orthorhombic K3Ta2NbO9 (Cmmm) / HSE06 / computed band gap 3.29 eV
tetragonal MgSc3Cu2 (P4/mmm), on the lattice of MgSc3Ru2 / PBEsol / computed band gap 0.00 eV